Calculated properties

Q: What does dielectric-dependent range-separated hybrid r²SCAN give for an extra Mo atom at an interstitial site inside free-standing monolayer MoSi2N4 (remark: a charge is only barely stable)?
A: The most stable charge with Fermi level in mid gap is 0.00 e, the highest stable charge is 2 e and the lowest stable charge is -1 e.

Task: estimate the r²SCAN+rVV10 result for Si adatom on freestanding monolayer 1T-SnS2 (remark: a further charge may be stable).
Answer: most stable charge with Fermi level in mid gap 1 e

Q: What does r²SCAN with HSE06 band edges give for a Ce atom occupying a Si lattice site in zinc-blende GeSi (F-43m, #216) (each chemical potential set to the energy per atom of the pure element) (remark: not converged with the cell's size; not checked against measurements)?
A: The most stable charge with Fermi level in mid gap is 0.00 e.

Q: What does rev-vdW-DF2 give for Nb on Mo's site beside O on Se's site in free-standing monolayer 2H-MoSe2?
A: The most stable charge with Fermi level in mid gap is -1 e.

Q: What does dielectric-dependent range-separated hybrid r²SCAN give for an adsorbed chlorine atom on freestanding single-layer MoS2 (2H phase) under a biaxial tensile strain of 4%?
A: The most stable charge with Fermi level in mid gap is 0.00 e, the highest stable charge is 1 e and the lowest stable charge is -1 e.

Q: What does r²SCAN+rVV10 give for an adatom of Ni on free-standing puckered monolayer GeS?
A: The most stable charge with Fermi level in mid gap is 0.00 e.